{"compound": "potassium metatantalate", "space_group": "Pm-3m", "system": "-1% biaxial strain in the (001) plane", "method": "DFT-PBE", "energy relative to the unstrained cell [meV/atom]": 3.758, "mean in-plane stress, positive in tension [GPa]": -4.959}